compound  symmetry  system  functional  remark  result
thermal atomic layer deposition of rhodium on Rh(111) from rhodium acetylacetonate (Rh(acac)3) and Zn(C<sub>2</sub>H<sub>5</sub>)<sub>2</sub>  -  doses: 10 Pa for 2 s then 100 Pa for 10 s, with 5 s purges, acac: acetylacetonate  a mean-field microkinetic model on r2SCAN+rVV10//rev-vdW-DF2 (worse than guessing on published processes)  this model missed its lab check; the model has no sink for the precursor's carbon, so any that stays limits growth; saturation is unsure, as dense layers rebuild the surface; the slab's lower magnetic state isn't used; no growth of Rh, with solid C favoured; that may be false, as this functional puts deposition too far uphill  net areal density of Rh atoms added per cycle at 100 °C 0.00 atoms/nm²
chlorinated m-HfO<sub>2</sub>(-111) with 9.2 Cl/nm²  -  reaction Hf* + CH3CN(g) → Hf(CH3CN)* at a top Hf atom (originally bonded to 4 O and 3 Cl), 1.31 nm² cell  RPBE//r2SCAN+rVV10  not checked against measurements; includes the strain of a crowded layer; may include a rearrangement of the surface  reaction energy for uptake of the ligand -2.87 eV
polar orthorhombic (Pca21) Hf0.5Zr0.5O2 with Lu on 6.25% of the cation sites and compensating vacancies on 1.56% of the O sites  -  (001) film at -2% biaxial strain, one quasi-random Hf15Zr15Lu2O63 cell, single domain, axis 1 the long one and 3 along the polarization as counted from fluorite  r²SCAN  not checked against measurements  elastic modulus C11 430 GPa; elastic modulus C22 400 GPa; elastic modulus C33 420 GPa; elastic modulus C23 149 GPa; elastic modulus C13 137 GPa; elastic modulus C12 193 GPa
amorphous GaZnO_x (Ga/Zn = 2/1)  -  Ga atom (neighbours O at 1.87, 1.90, 1.94 and 2.08 Å; H at 1.69 Å; nearest metal Ga at 2.85 Å; 1.69 Å from the defect) at interstitial H (charge -1; as H on metal; nearest metals Ga at 1.7 Å, Ga at 1.8 Å, Ga at 3.2 Å, Ga at 3.3 Å and Ga at 3.6 Å)  r²SCAN  not checked against measurements; a learned potential made the glass; usually not the lowest form at this charge; includes a lasting rearrangement of the glass; without the cell's charged background, about 0.2 eV higher per unit of positive charge; with the core hole its sign may differ  initial-state gallium 1s core-electron binding energy minus its mean value in the film without defects -0.03 eV; initial-state contribution to the Ga 1s binding energy shift, referenced to the same atom with no defect present -0.01 eV
pristine platinum (111) surface  -  one impact of a neutral 6.8 eV Xe atom, incident at 30° from the normal, on a line that passes 2.00 Å from Pt at the top and 1.15 Å from Pt at the top, slab at 0 K, depths below the host's highest atom, negative above it  r2SCAN molecular dynamics  one trajectory, not a mean  potential energy change at 160.7 fs 2.54 eV; potential energy change at 190.7 fs 2.28 eV; potential energy change at 220.7 fs 2.54 eV; potential energy change at 280.7 fs 2.30 eV; potential energy change at 310.7 fs 1.92 eV; potential energy change at 352.7 fs 1.37 eV
H-passivated Si(100)-2×1 with each dimer atom bonded to one H  -  reaction Hf(MeCp)2Me2 → Hf(MeCp)2Me* + Me* (opening one of the surface's Si-Si bonds; Hf(MeCp)2Me2 = dimethylbis(methylcyclopentadienyl)hafnium), 1.18 nm² cell, gas at 10 Pa  transition-state theory on rev-vdW-DF2//r2SCAN+rVV10  this method missed its lab check on sticking probabilities; a lower path may exist; a structure isn't fully relaxed; crowded by its periodic images; with estimated vibrations  log10(k/s⁻¹) from the adsorbed state at 250 °C -5.2
bilayer of WSSe (Se-W-S from the bottom) on WSSe (S-W-Se from the bottom) in AbA BaB stacking  -  sites lettered from the bottom, anions in capitals  optB86b-vdW  not checked against measurements  ω<sub>shear</sub> (rigid layers) 17.0 1/cm; rigid-layer compressional mode frequency 27.8 1/cm
1L-BN on polar 1L-Ga<sub>2</sub>Se<sub>3</sub> (α-In<sub>2</sub>Se<sub>3</sub> type)  -  √7×√7 on √3×√3 cells, rotated by 11°, the polar layer strained to fit, as the polar layer's dipole switches from away from BN to toward it  optB86b-vdW  not checked against measurements  energy difference per unit area (final minus initial) 0.42 meV/Å^2; change in the electric potential rise from the lower to the upper vacuum region 2.129 V; change in the interlayer electrostatic potential offset (mean over BN atoms minus mean over polar-layer atoms) 1.033 V
amorphous SiO<sub>2</sub> surface with an OH density of 4.1 nm⁻²  -  tetrakis(ethylmethylamido)hafnium adsorbed on a full inhibitor layer of bis(dimethylamino)dimethylsilane (bound by SiMe2(NMe2)2 + H* → SiC4H12N* + C2H7N; 2.1 per nm²), 1.45 nm² cell, gas at 10 Pa  transition-state theory on optB88-vdW//r2SCAN+rVV10  not checked against measurements; one patch of a glass that a learned potential made; the slab has a lower form; with estimated vibrations  log10 of the equilibrium fractional coverage by the intact molecule at 250 °C, ignoring reactions -6.6
4H-SiC  #186  complex of Mg replacing Si and a native C interstitial, 4H polytype, charge 0, on the Si site with 4 C at 1.88 to 1.89 Å and the C site with 4 Si at 1.88 to 1.90 Å, atom: C with 1 C at 1.24 Å, 2 Si at 1.88 to 1.91 Å and 1 Mg at 2.26 Å, part of the defect  r2SCAN ΔSCF  such values missed their lab check; less sure, as charge may have moved towards the hole  C 1s core-level shift with respect to the site-averaged pristine bulk value 1.20 eV; ΔE<sub>B</sub>(C 1s) due to final-state effects (vs. site-averaged C in the pristine host) -0.05 eV
α-Al<sub>2</sub>O<sub>3</sub>  -  complex of C replacing Al and a H interstitial, charge +2, C1 symmetry, local vibrational mode: the highest of 6, mainly a stretch of O-H  RPBE at r2SCAN's lattice  may depend on the cell's size and k-points; rough, as the stretch pulls hard on its neighbours  harmonic vibrational frequency 2730 1/cm
non-crystalline Ga<sub>2</sub>O<sub>3</sub>  -  Ga atom (bonded to 5 O; 2.64 Å from the defect) at an O vacancy holding two H (charge +2; as one H on metal and a hydroxyl; the missing O was bonded to 4 Ga; nearest metals Ga at 1.8 Å, Ga at 2.1 Å, Ga at 2.2 Å, Ga at 2.4 Å and Ga at 3.3 Å)  r²SCAN  such values missed their lab check; a learned potential made the glass  ⁷¹Ga C_Q -15.1 MHz; asymmetry parameter of the nuclear quadrupole interaction 0.45
non-crystalline InGaZnO<sub>4</sub>  -  In atom (neighbours O at 2.16, 2.18, 2.23 and 2.24 Å; H at 1.85 Å; nearest metal Ga at 3.16 Å; 1.85 Å from the defect) at interstitial H (charge -1; as H on metal; nearest metals In at 1.8 Å, In at 1.9 Å, Ga at 3.1 Å, Ga at 3.2 Å and Zn at 3.4 Å)  r²SCAN  not checked against measurements; a learned potential made the glass; usually not the lowest form at this charge; includes a lasting rearrangement of the glass; without the cell's charged background, about 0.2 eV higher per unit of positive charge; with the core hole its sign may differ  initial-state indium 1s core-electron binding energy minus its mean value in the film without defects 0.36 eV; initial-state contribution to the In 1s binding energy shift, referenced to the same atom with no defect present 0.45 eV
two-atom system of uncharged Fe and Ru in free space  -  lowest electronic state found, relative to the separate atoms  scalar-relativistic LDA  not checked against measurements  interaction potential at an internuclear distance of 0.6 Å 988.4 eV; interaction potential at an internuclear distance of 0.7 Å 528.9 eV; interaction potential at an internuclear distance of 0.8 Å 293.9 eV; interaction potential at an internuclear distance of 0.9 Å 168.8 eV; interaction potential at an internuclear distance of 1 Å 97.80 eV; interaction potential at an internuclear distance of 1.1 Å 55.40 eV
the aqueous equilibrium [Ir(OH)4(H2O)2]⁻ ⇌ [Ir(OH)5(H2O)]²⁻ + H⁺  -  -  DLPNO-CCSD(T)/CBS//B3LYP-D4 plus ωB97M-V/SMD solvation with no outer waters and a literature proton hydration energy  the same calculation in ωB97M-V/SMD missed its lab check; the method's mean absolute error on like measurements is 4.4 log units  acidity constant pK_a at 25 °C 15.6
amorphous TiO2 with 4.1 OH per nm²  -  bis(ethylcyclopentadienyl)ruthenium adsorbed on a full inhibitor layer of butanethiol (bound by BuSH + OH* → C4H9S* + H2O; 2.7 per nm²), 1.46 nm² cell  transition-state theory on r2SCAN+rVV10  not checked against measurements; one patch of a glass that a learned potential made; with estimated vibrations  Arrhenius E<sub>des</sub> for intact molecular desorption at 250 °C 0.73 eV; log10 of the pre-exponential factor for molecular desorption in s⁻¹ at 250 °C 18.2; log10[k<sub>des</sub>,mol (s⁻¹)] at 150 °C 9.5; log10[k<sub>des</sub>,mol (s⁻¹)] at 250 °C 11.2; log10[k<sub>des</sub>,mol (s⁻¹)] at 350 °C 12.3
Σ21 (111) twist grain boundary in fcc Ir  -  -  r2SCAN + Landauer transport  this method missed its lab check  specific resistance (resistance × area) 0.443 fΩ m²; ⟨R⟩, average electron reflection probability 45.6 %; area-normalised Landauer conductance, G/A 1.030 ×10¹⁵ S/m²
TiAlN<sub>2</sub>  #141  Pt interstitial, an ordered alloy  RPBE on r2SCAN geometries  not checked against measurements  solution energy of Pt relative to bulk Pt 8.73 eV
Ca-doped anatase TiO<sub>2</sub> with 1 Ca substituting for Ti and 1 oxygen vacancy per 12 formula units  -  lowest arrangement found, stress-free  LDA  the same calculation in r2SCAN+rVV10 missed its lab check; the rutile cell is partly reconstructed; the rutile cell can't hold a distortion that may lower it; these methods wrongly put other TiO2 phases below rutile  total-energy difference (this phase minus rutile) -74.9 meV per formula unit
reaction O2* → 2 O* on Ru(0001) precovered with 1.3 dmbd per nm²  -  1.59 nm² cell, dmbd: 2,3-dimethylbutadiene  harmonic transition-state theory on RPBE//rev-vdW-DF2  -  lg(k<sub>rev</sub>/s⁻¹) at 300 °C, site-normalised, unit coverages -18.5
Gd-doped wurtzite AlN with Gd on 33.3% of cation sites  -  stress-free, one quasi-random Al32Gd16N48 cell  GGA-PBEsol  -  static relative permittivity ε<sub>r</sub> normal to c at constant strain 11.36; static dielectric constant along c at fixed strain 14.49
the aqueous cleavage of the Ge-Si bond of Ge(SiH3)F2-SiH3 (a cluster model of SiGe) by HF2⁻  -  3 further explicit waters, etchant at 1 mol/L, associative path  PBE0-D3(BJ)/SMD//B3LYP-D4  this method missed its lab check  Gibbs free energy of the reactant complex relative to the separated reactants at 25 °C 22.3 kJ/mol; ΔG‡(TS1) relative to separated reactants (Ge–O formation + 2 H transfers, 25 °C) 56.7 kJ/mol; ΔG(INT1, adduct) at 25 °C relative to separated reactants 37.3 kJ/mol; Gibbs energy of the second transition state relative to the separated reactants (Ge-F forms, Ge-O breaks and H transfer, 25 °C) 66.1 kJ/mol; relative Gibbs energy of the adduct INT2 (25 °C, separated reactants as zero) 15.7 kJ/mol; Gibbs free energy of TS3 (Ge–F bond formation with H transfer) relative to the separated reactants at 25 °C 87.6 kJ/mol
hydrogen-passivated Ge(100)-2×1 surface with a single H on every dimer atom  -  C atom (in C9H24HfN3; bonded to 2 H, N and C; one of 3 alike) of the adsorbed product of the step Ge-H* + Hf(NEtMe)4 → Ge-Hf(NEtMe)3* + HNEtMe, coverage 0.78 per nm²  PBEsol ΔSCF on r2SCAN+rVV10 geometries  not checked against measurements; the product may have lower forms  XPS chemical shift of C 1s vs. C bonded to 2 H, N and C in Hf(NEtMe)4(g) -0.23 eV
Cu  #225  freestanding 0.62-nm-thick (111)-oriented thin film, 3 atomic layers, with 9 H atoms/nm² adsorbed in an ordered layer on the top face  RPBE on rescaled r2SCAN geometries  -  electronic density of states D(E<sub>F</sub>) per atom of the conducting material 0.284 states/(eV atom)